DFT results

Within r2SCAN, N replacing O near the interface of an amorphous HfO2 layer on amorphous In2O3 (2.3 Å into the a-In2O3 from interface 1) (remark: one site in one model; one charge is only metastable; the glass itself may hold the carrier; includes a wider rearrangement of the stack; the same calculation in HSE06 missed its lab check) is found to have an ε(+4/+3) − E_VBM, a-In2O3 of 1.43 eV, an ε(+2/+1) − E_VBM, a-In2O3 of 1.36 eV, an ε(+2/-1) − E_VBM, a-In2O3 of 1.26 eV, an ε(+1/0) − E_VBM, a-In2O3 of 1.23 eV and an ε(0/-1) − E_VBM, a-In2O3 of 1.20 eV.